Crystal, Symmetry, System, Functional, E_f [eV]
Pb3Ti2SnO9, Pmm2, "neutral O vacancy (site 3 of 6), 30-atom cell, from the pure elements", PBEsol, 5.0